First-principles data

We ran PET-OMAD-S (machine-learned potential) on orthorhombic Mo₂WVS₈ (Pmm2, #25) (remark: doubtful: it includes the strain energy of another functional's geometry) and found that its energy of mixing from W3VS8 and Mo3VS8 in the Pmm2 structure is -1.226 meV/atom.
We ran DFT-PBEsol on the (110) face of 3C-AlN (15.5 Å thick layer) and found that its electron affinity is 3.0 eV. Measurements on AlN (wurtzite, P63mc) find an electron affinity of 1.9 eV (298 K).
We ran DFT-PBEsol on the (100) face of tetragonal CeZnSbO (P4/nmm, #129) (6.1 Å thick layer) and found that its net magnetic moment is 0.2 μB/atom.
We ran DFT-PBE on L12 NiPt₃ and found that its net magnetic moment is 0.2 μB/atom.
When the (112̄0) face of rhombohedral CdBe₄S₃Se₂ (R3m, #160) (7.2 Å thick layer) is calculated with DFT-r2SCAN, the calculated smallest direct gap is 3.095 eV.
We ran rVV10 on a two-dimensional structure of orthorhombic WMoO₆ (Pmc2₁, #26) (1L) and found that its mean distance to the nearest neighbour is 1.791 Å, its height between the outermost atoms is 6.444 Å, its lattice constant a is 3.733 Å and its lattice constant b is 3.855 Å.
We ran DFT-PBEsol on N incorporated on the O sublattice in orthorhombic Li₂PdO₂ (Immm, #71) (dopant: N, 4.17%) and found that its net spin moment of the cell is 1 μB and its largest spin moment on one atom is 0.465 μB.
When a neutral W monovacancy in hexagonal NbWS₂Se₂ (P6̄m2, #187) (24-atom simulation cell) is calculated with GFN1-xTB (tight binding), the density of states within about 0.4 eV of the Fermi level is 0.835 states/eV per atom.
We ran DFT-PBEsol on the (112̄0) face of trigonal CdZnTe₂ (P3m1, #156) (6.6 Å thick layer) and found that its ionization energy is 5.5 eV.
We ran DFT-r2SCAN on a neutral Si-on-Sn antisite in trigonal Si₂GeSn (P3m1, #156) (36-atom simulation cell) and found that its density of states within about 0.4 eV of the Fermi level is 0.043 states/eV per atom.
We ran DFT-PBEsol on a (100)-oriented slab of VO₂ (approximately 11 Å thick) and found that its net magnetic moment is 0.3 μB/atom.
When the (101̄1) face of rhombohedral RhCo (R3̄m, #166) (9.0 Å thick layer) is calculated with DFT-PBEsol, the surface energy is 2.5 J/m2.
We ran r2SCAN+rVV10 on the (001) surface of Cs2CdF4 (I4/mmm) (22.3 Å film) and found that its ionization energy is 5.9 eV.
We ran DFT-r2SCAN on rhombohedral InAl₂GaO₆ (R3, #146) and found that its elastic constant C44 is 103.7 GPa, its highest zone-centre vibration of the computed cell is 713.3 cm⁻¹, its energy of mixing from InAl3O6 and InGa3O6 in the R3 structure is -0.408 meV/atom, its Poisson's ratio (Hill average) is 0.274, its longitudinal speed of sound in a polycrystal is 8.050 km/s and its transverse speed of sound in a polycrystal is 4.492 km/s.
When a two-dimensional structure of rhombohedral NaBiAsBr (R3m, #160) (3L) is calculated with DFT-r2SCAN (remark: doubtful), the work function is 3.3 eV.
When orthorhombic Ta₂NbVO₈ (C222, #21) is calculated with DFT-PBEsol, the mean distance from Ta to its 6 nearest neighbours is 1.997 Å.
When the (100) face of monoclinic ZrTiO₄ (C2/m, #12) (6.1 Å thick layer) is calculated with DFT-PBEsol, the ionization energy is 7.6 eV.
We ran rev-vdW-DF2 on a neutral native I interstitial in trigonal FeI₃ (P3̄1m, #162) (24-atom simulation cell) and found that its largest shift of a host atom is 0.865 Å.
When Sb incorporated on the Cd sublattice in rhombohedral CdCl₂ (R3̄m, #166) (dopant: Sb, 25%) is calculated with PBEsol+D3, the net spin moment of the cell is 1 μB and the largest spin moment on one atom is 0.904 μB.
We ran DFT-r2SCAN on trigonal MgGeN₂ (P3m1, #156) and found that its volume is 12 Å³/atom.
We ran DFT-PBE on orthorhombic PbSiGe₂ (Pmm2, #25) and found that its density of states within about 0.4 eV of the Fermi level is 0.103 states/eV per atom.
When rhombohedral GeSb₂Te₄ (R3m, #160) is calculated with DFT-HSE06 (remark: doubtful: the step to a band edge, which was taken from another method's bands, may not hold here), the calculated smallest direct gap is 0.387 eV.
We ran DFT-PBE on the (112̄0) face of rhombohedral CdSnTe₃ (R3m, #160) (8.7 Å thick layer) and found that its mean distance to the nearest neighbour is 2.859 Å, its distance between the film's outermost nuclei is 8.258 Å and its shortest distance between two atoms is 2.790 Å.
When a neutral In monovacancy (site 1 of 2) in triclinic In₂Ga₃AlP₆ (P1, #1) (24-atom simulation cell) is calculated with DFT-PBE, the mean outward shift of the defect site's first shell of neighbours is -0.091 Å and the largest shift of a host atom is 0.171 Å.